{"formula": "MgCdTeS", "sg": "Pm", "case": "+1.8% [001]/[010] shear strain", "xc": "r²SCAN", "strain energy [meV/atom]": 0.354, "shearing stress (τ) [GPa]": 0.215}
{"formula": "Mg2C", "sg": "Fm-3m", "case": "+2.25% biaxial strain in the (110) plane, other dimensions held", "xc": "r²SCAN", "strain energy [meV/atom]": 9.941, "average in-plane stress (tensile positive) [GPa]": 5.045}
{"formula": "hexagonal digallium trisulfide", "sg": "P61", "case": "+2% (11-20) biaxial strain", "xc": "r²SCAN", "strain energy [meV/atom]": 4.970, "average in-plane stress (tensile positive) [GPa]": 1.764}
{"formula": "Mg6SeTe5", "sg": "R3", "case": "+2% (10-10) biaxial strain", "xc": "BEEF-vdW", "strain energy [meV/atom]": 4.719, "average in-plane stress (tensile positive) [GPa]": 1.146}
{"formula": "lonsdaleite germanium", "case": "+2% [1-100] uniaxial strain, lateral dimensions fixed", "xc": "Tersoff (force field)", "strain energy [meV/atom]": 4.313, "tension-positive uniaxial stress [GPa]": 3.011}
{"formula": "In2Sb2S3Se3", "sg": "R3m", "case": "+1% biaxial strain in the (0001) plane", "xc": "PET-OMat-S+D3(BJ) (machine-learned potential)", "strain energy [meV/atom]": 1.501, "average in-plane stress (tensile positive) [GPa]": 1.006}
{"formula": "In4PAsSb2", "sg": "Pmm2", "case": "+1% (001) biaxial strain", "xc": "optPBE-vdW", "strain energy [meV/atom]": 1.184, "average in-plane stress (tensile positive) [GPa]": 0.578}
{"formula": "ZnGa2SiAs4", "sg": "I-42m", "case": "+1% (100) biaxial strain", "xc": "PET-OMAD-S (machine-learned potential)", "strain energy [meV/atom]": 1.454, "average in-plane stress (tensile positive) [GPa]": 1.040}
{"formula": "RbLaSnBr6", "sg": "P312", "case": "-1% biaxial strain in the (11-20) plane", "xc": "GGA-PBEsol", "strain energy [meV/atom]": 0.221, "average in-plane stress (tensile positive) [GPa]": -0.087}
{"formula": "ditantalum pentoxide", "sg": "Pmmn", "case": "-2% (001) biaxial strain", "xc": "GGA-PBEsol", "strain energy [meV/atom]": 16.91, "average in-plane stress (tensile positive) [GPa]": -9.723}
{"formula": "AlB3N4", "sg": "P-43m", "case": "uniaxially strained by +3% along [111]", "xc": "GFN1-xTB (tight binding)", "strain energy [meV/atom]": 9.836, "tension-positive uniaxial stress [GPa]": 14.20}
{"formula": "alpha-PbO2-type germanium(IV) oxide", "sg": "Pbcn", "case": "+3.6% [001]/[010] shear strain", "xc": "TM", "strain energy [meV/atom]": 3.551, "shearing stress (τ) [GPa]": 4.006}
{"formula": "ordered Cs1.5Rb0.5Te", "sg": "P-4m2", "case": "+0.75% (001) biaxial strain", "xc": "vdW-DF3-opt1", "strain energy [meV/atom]": 0.356, "average in-plane stress (tensile positive) [GPa]": 0.140}
{"formula": "SrAgSCl", "sg": "P4/nmm", "case": "uniaxially strained by -2.4% along [001]", "xc": "r²SCAN+D3(BJ)-ATM", "strain energy [meV/atom]": 1.647, "tension-positive uniaxial stress [GPa]": -0.943}
{"formula": "Na2CdSnS4", "sg": "I-4", "case": "+2.25% shear strain between [110] and [001]", "xc": "r²SCAN", "strain energy [meV/atom]": 0.707, "shearing stress (τ) [GPa]": 0.378}
{"formula": "WMo3Se8", "sg": "P-6m2", "case": "+1.5% uniaxial strain along [11-20], other dimensions held", "xc": "GFN1-xTB (tight binding)", "remark": "doubtful: it relaxed to a cell whose proportions differ from the given one's by over 8%", "strain energy [meV/atom]": 1.850, "tension-positive uniaxial stress [GPa]": 1.985}
{"formula": "Mg2La2Pd", "sg": "I4/mmm", "case": "+3% (001) biaxial strain", "xc": "BEEF-vdW", "strain energy [meV/atom]": 8.481, "average in-plane stress (tensile positive) [GPa]": 1.383}
{"formula": "Lu2OSeF2", "sg": "R-3m", "case": "-2% biaxial strain in the (11-20) plane", "xc": "r²SCAN", "strain energy [meV/atom]": 8.234, "average in-plane stress (tensile positive) [GPa]": -4.670}
{"formula": "α-B", "sg": "R-3m", "case": "+2.25% uniaxial strain along [11-20]", "xc": "GGA-PBEsol", "strain energy [meV/atom]": 4.451, "tension-positive uniaxial stress [GPa]": 8.436}
{"formula": "barium disulfide", "sg": "I4/mcm", "case": "+0.5% (001) biaxial strain", "xc": "PET-OMAD-S (machine-learned potential)", "strain energy [meV/atom]": 0.335, "average in-plane stress (tensile positive) [GPa]": 0.402}
{"formula": "ZnCd4S2Se3", "sg": "R3m", "case": "(0001) in-plane biaxial strain of +2%, no out-of-plane cell relaxation", "xc": "PET-OMAD-S (machine-learned potential)", "strain energy [meV/atom]": 7.532, "average in-plane stress (tensile positive) [GPa]": 2.250}
{"formula": "red copper oxide", "sg": "Pn-3m", "case": "+4.5% [110]/[001] shear strain", "xc": "PET-OMat-S+D3(BJ) (machine-learned potential)", "strain energy [meV/atom]": -0.822, "shearing stress (τ) [GPa]": -0.695}
{"formula": "CaAuAs", "sg": "P-6m2", "case": "+4.5% uniaxial strain along [1-100], other dimensions held", "xc": "PET-MAD-S 1.6 (machine-learned potential)", "strain energy [meV/atom]": 16.46, "tension-positive uniaxial stress [GPa]": 5.102}
{"formula": "SrThCl6", "sg": "R-3", "case": "+2.25% [11-20]/[0001] shear strain", "xc": "SevenNet-0 (machine-learned potential)", "remark": "doubtful: it relaxed to a cell whose proportions differ from the given one's by over 8%", "strain energy [meV/atom]": 0.324, "shearing stress (τ) [GPa]": 0.132}
{"formula": "Zn3Al", "sg": "C2/m", "case": "-2% (010) biaxial strain", "xc": "HSE", "remark": "doubtful: the k-mesh, or the interpolation on it, may be too coarse", "strain energy [meV/atom]": 3.131, "average in-plane stress (tensile positive) [GPa]": -1.119}
{"formula": "MgY3N", "sg": "Pm-3m", "case": "-3% (001) biaxial strain", "xc": "SCAN", "strain energy [meV/atom]": 22.26, "average in-plane stress (tensile positive) [GPa]": -5.412}
{"formula": "Sr2FeO2F2", "sg": "I4/mmm", "case": "uniaxially strained by -2.4% along [110]", "xc": "PET-OMat-S (machine-learned potential)", "strain energy [meV/atom]": 4.704, "tension-positive uniaxial stress [GPa]": -4.092}
{"formula": "rock-salt zirconium(III) nitride", "sg": "Fm-3m", "case": "+1.6% (110) biaxial strain", "xc": "PET-MAD-S 1.6 (machine-learned potential)", "strain energy [meV/atom]": 7.906, "average in-plane stress (tensile positive) [GPa]": 6.381}
{"formula": "Ca2MgPd2", "sg": "Immm", "case": "+1.6% biaxial strain in the (001) plane", "xc": "PET-OMAD-S (machine-learned potential)", "strain energy [meV/atom]": 4.110, "average in-plane stress (tensile positive) [GPa]": 1.830}
{"formula": "stannite Cu2HgSnS4", "case": "uniaxially strained by -1% along [110]", "xc": "r²SCAN", "strain energy [meV/atom]": 0.492, "tension-positive uniaxial stress [GPa]": -0.735}
{"formula": "tritin tetraoxide", "sg": "P21/c", "case": "(100) in-plane biaxial strain of +3.6%, no out-of-plane cell relaxation", "xc": "r²SCAN+rVV10", "strain energy [meV/atom]": 21.78, "average in-plane stress (tensile positive) [GPa]": 5.473}
{"formula": "ScBiS3", "sg": "R3c", "case": "uniaxially strained by +1.6% along [1-100]", "xc": "r²SCAN", "strain energy [meV/atom]": 1.207, "tension-positive uniaxial stress [GPa]": 1.006}